First-principles data

PET-MAD-S 1.6 (machine-learned potential) run on CaLaAgSe3 (P21/m) (remark: without LO-TO splitting) finished: highest phonon wavenumber at q = 0 (without LO–TO splitting) = 185 cm-1
GGA-PBEsol run on Ca2BiI (No. 123) (remark: without LO-TO splitting) finished: highest phonon wavenumber at q = 0 (without LO–TO splitting) = 175 cm-1
MACE-MPA-0 (machine-learned potential) run on VMnFeAl (No. 216) (remark: without LO-TO splitting) finished: highest phonon wavenumber at q = 0 (without LO–TO splitting) = 348 cm-1
PET-OMat-S (machine-learned potential) run on Pd5CuIn4 (No. 123) (remark: without LO-TO splitting) finished: highest phonon wavenumber at q = 0 (without LO–TO splitting) = 175 cm-1
MACE-MPA-0 (machine-learned potential) run on Ga2Al2B3N7 (No. 160) (remark: without LO-TO splitting) finished: highest phonon wavenumber at q = 0 (without LO–TO splitting) = 1131 cm-1
PET-OMat-S (machine-learned potential) run on USeAs (No. 129) (remark: without LO-TO splitting) finished: highest phonon wavenumber at q = 0 (without LO–TO splitting) = 189 cm-1
PET-OMat-S (machine-learned potential) run on Y2Pt10In3Ga (Amm2) (remark: without LO-TO splitting) finished: highest phonon wavenumber at q = 0 (without LO–TO splitting) = 208 cm-1
MACE-MPA-0 (machine-learned potential) run on Cu2HgGeOTe3 (No. 8) (remark: without LO-TO splitting) finished: highest phonon wavenumber at q = 0 (without LO–TO splitting) = 459 cm-1
SevenNet-l3i5 (machine-learned potential) run on NaAlSiSe4 (No. 82) (remark: without LO-TO splitting) finished: highest phonon wavenumber at q = 0 (without LO–TO splitting) = 404 cm-1
PET-OMat-S (machine-learned potential) run on HfZr4Zn (No. 123) (remark: without LO-TO splitting) finished: highest phonon wavenumber at q = 0 (without LO–TO splitting) = 180 cm-1
Stillinger-Weber (force field) run on ordered Cd0.8Hg0.2Se (No. 82) (remark: without LO-TO splitting) finished: highest phonon wavenumber at q = 0 (without LO–TO splitting) = 254 cm-1
MACE-MPA-0 (machine-learned potential) run on BaAg2TiSSe3 (Cm) (remark: without LO-TO splitting) finished: highest phonon wavenumber at q = 0 (without LO–TO splitting) = 365 cm-1
vdW-DF2 run on BeCo2Si (No. 123) (remark: without LO-TO splitting) finished: highest phonon wavenumber at q = 0 (without LO–TO splitting) = 444 cm-1
WC run on BaMgAg (No. 129) (remark: without LO-TO splitting) finished: highest phonon wavenumber at q = 0 (without LO–TO splitting) = 225 cm-1
PET-OMat-S (machine-learned potential) run on PtCo5Al6 (No. 65) (remark: without LO-TO splitting) finished: highest phonon wavenumber at q = 0 (without LO–TO splitting) = 387 cm-1
GGA-PBEsol run on SrRhH6 (No. 166) (remark: without LO-TO splitting) finished: highest phonon wavenumber at q = 0 (without LO–TO splitting) = 1914 cm-1
PET-OMAD-S (machine-learned potential) run on Mg4GaSn5 (No. 123) (remark: without LO-TO splitting) finished: highest phonon wavenumber at q = 0 (without LO–TO splitting) = 194 cm-1
PET-OMAD-S (machine-learned potential) run on Sn4ZnSe2Te3 (No. 160) (remark: without LO-TO splitting) finished: highest phonon wavenumber at q = 0 (without LO–TO splitting) = 143 cm-1
PET-OMat-S (machine-learned potential) run on EuAg4Sn (No. 216) (remark: without LO-TO splitting) finished: highest phonon wavenumber at q = 0 (without LO–TO splitting) = 201 cm-1
Stillinger-Weber (force field) run on Cd7ZnSeTe7 (R3m) (remark: without LO-TO splitting) finished: highest phonon wavenumber at q = 0 (without LO–TO splitting) = 261 cm-1
MACE-MPA-0 (machine-learned potential) run on GdNiGa4Ge2 (No. 166) (remark: without LO-TO splitting) finished: highest phonon wavenumber at q = 0 (without LO–TO splitting) = 215 cm-1
PET-OMat-S (machine-learned potential) run on ThFe2Si2 (No. 139), -2.4% [100] uniaxial strain (remark: without LO-TO splitting) finished: highest phonon wavenumber at q = 0 (without LO–TO splitting) = 425 cm-1
SevenNet-0+D3(BJ) (machine-learned potential) run on Cs2BaZn2Te4 (No. 12) (remark: without LO-TO splitting) finished: highest phonon wavenumber at q = 0 (without LO–TO splitting) = 164 cm-1
PET-OMAD-S (machine-learned potential) run on ordered AlP0.2As0.8 (No. 166) (remark: without LO-TO splitting) finished: highest phonon wavenumber at q = 0 (without LO–TO splitting) = 316 cm-1
EAM (force field) run on Ti2WAl2 (No. 12) (remark: doubtful: it relaxed to a cell whose proportions differ from the given one's by over 8%; without LO-TO splitting) finished: highest phonon wavenumber at q = 0 (without LO–TO splitting) = 283 cm-1
HSE run on ZrGe3 (Cmcm) (remark: without LO-TO splitting) finished: highest phonon wavenumber at q = 0 (without LO–TO splitting) = 275 cm-1
PET-OMat-S (machine-learned potential) run on InGa6N4As3 (No. 160) (remark: without LO-TO splitting) finished: highest phonon wavenumber at q = 0 (without LO–TO splitting) = 584 cm-1
SevenNet-0 (machine-learned potential) run on BaBiAsO6 (No. 149) (remark: without LO-TO splitting) finished: highest phonon wavenumber at q = 0 (without LO–TO splitting) = 606 cm-1
MACE-MPA-0 (machine-learned potential) run on TiNiB (No. 164) (remark: without LO-TO splitting) finished: highest phonon wavenumber at q = 0 (without LO–TO splitting) = 892 cm-1
PET-OMat-S (machine-learned potential) run on MgScBi (No. 129) (remark: without LO-TO splitting) finished: highest phonon wavenumber at q = 0 (without LO–TO splitting) = 224 cm-1
GFN1-xTB (tight binding) run on WS2, atomically thin sheet, both in-plane lattice constants changed by -0.5% (remark: without LO-TO splitting) finished: highest phonon wavenumber at q = 0 (without LO–TO splitting) = 453 cm-1
r²SCAN run on Ti2FePd9 (P4/mmm) (remark: without LO-TO splitting) finished: highest phonon wavenumber at q = 0 (without LO–TO splitting) = 240 cm-1